First-principles data

DD-RSH-CAM gives the point defect Cu_i in cubic ordered In0.75Al0.25As [P-43m] (chemically ordered alloy) a nearest-neighbor Cu-As distance (charge state +1) of 2.57 Å.
HSE06 hybrid DFT predicts that the point defect Cu_i in AlAs has a nearest-neighbor Cu-As distance (charge state +1) of 2.47 Å.
HSE06 hybrid DFT gives interstitial Cu in α-As2Te3 [C2/m] (remark: this charge state isn't settled) a nearest-neighbor Cu-As distance (charge state +1) of 2.37 Å.